According to PBEsol, monoclinic ScYAl2N4 (P2/m, #10) (remark: doubtful) has a mean electronic relative permittivity of 8.255 and a long-wavelength refractive index (mean over directions) of 2.873. At the LDA level, InGaAl3As5 (R3m) shows a formation energy of -0.39 eV/atom. At the optB88-vdW level, tetragonal TiTaSi (P4/nmm, #129) shows a formation energy of -0.45 eV/atom. According to MACE-MPA-0 (machine-learned potential), hexagonal HfCuSn (P63mc, #186) (ε = +2% along [1-100], all other strain components zero) has a lowest optical phonon at the zone centre (negative if imaginary) of 92.34 cm⁻¹.